crystal & case & method & remark & result \\
\hline
amorphous InZnO_x (In/Zn = 1/1) & O atom (of a hydroxyl; neighbours Zn at 2.04 Å (which has 4 O), Zn at 2.11 Å (5 O), Zn at 2.14 Å (4 O); H at 0.974 Å; 0.97 Å from the defect) at interstitial H (charge -1; as a hydroxyl; nearest metals Zn at 2.4 Å, Zn at 2.5 Å, Zn at 2.6 Å, Zn at 2.8 Å and In at 3.3 Å) & LAK on r²SCAN geometries & such values missed their lab check; a learned potential made the glass; it may ionize in a larger cell; metals trap two of the electrons, and in HSE06 such forms are almost never as stable as charge +1 & ¹⁷O QCC (C_Q) -6.21 MHz; quadrupolar asymmetry 0.38 \\
the gas-phase dissociative ionization e⁻ + La(allyl)3 → La(allyl)2 + allyl⁺ + 2 e⁻ & - & r²SCAN-D4//ωB97X-D3(BJ) & not checked against measurements & 0 K thermochemical limit for the reaction 11.03 eV \\
gaseous Ru(EtCp)Me(CO) & name: carbonyl(ethylcyclopentadienyl)(methyl)ruthenium & binary-encounter-Bethe (BEB) theory on G0W0 levels//ωB97X-D3(BJ) & not checked against measurements & Maxwell-averaged electron ionisation rate coefficient ⟨σv⟩ at Te = 2 eV 1.5e-15 m³/s; Maxwell-averaged electron ionisation rate coefficient ⟨σv⟩ at Te = 3 eV 9.4e-15 m³/s; Maxwell-averaged electron ionisation rate coefficient ⟨σv⟩ at Te = 5 eV 5e-14 m³/s; Maxwell-averaged electron ionisation rate coefficient ⟨σv⟩ at Te = 10 eV 2.3e-13 m³/s \\
low quartz (silicon(IV) oxide) & S_O–V_Si pair, charge 0, C1 symmetry, local vibrational mode: the 2nd highest of 2, mostly of atoms other than the defect's S, in a phonon gap & PBEsol at r²SCAN's lattice & its lab check passed, but had no case like this; the defect's name may not fit its relaxed structure & harmonic vibrational wavenumber 898 1/cm \\
4-atom magnesium cluster supported on β-Si3N4(10-10) bearing 4.5 NH2 and 4.5 NH per square nanometre & lowest-energy geometry found, no chemical reaction with the support & HSE06+D3(BJ)//r²SCAN+rVV10 & the same calculation in r2SCAN+rVV10 missed its lab check & average adatom–adatom binding energy per atom of the cluster, isolated-adatom reference (positive = attractive) 0.35 eV; average binding energy per atom of the supported cluster, free-atom reference (positive = bound) 0.86 eV; fragmentation energy, N → 2 + 2 atoms, both fragments adsorbed 0.99 eV \\
regular As-As bond with added H and OH near the interface of Al2O3 on As-terminated In0.5Ga0.5As(001) & 1.2 Å below the upper Al2O3/As-terminated In0.5Ga0.5As(001) interface (interface 1), in the In0.5Ga0.5As & HSE06 & one site in one model; a metastable level; a lower structure may be missing; this method missed its lab check & ε(-1/-2) − E_VBM, In0.5Ga0.5As 0.31 eV \\
intermediate of the gas-phase ligand exchange Rh(EtCp)(CO)2 + Al(CH3)3 → Rh(CH3)(CO)2 + Al(EtCp)(CH3)2 & singlet state, old and new bonds both present & PBE0-D3(BJ)//ωB97X-D3(BJ) & not checked against measurements & H − H(separated reactants) at 298 K 14.0 kJ mol⁻¹ \\
F out-diffusion at the Mo(100) surface & fluorine at 1.3 atoms per nm², moving from its lowest energy minimum at depths of 2.15 to 4.3 Å to its lowest at depths up to 2.15 Å & r²SCAN+rVV10 on rescaled rev-vdW-DF2 geometries & not checked against measurements & overall electronic energy barrier (w/o ZPVE) 0.33 eV \\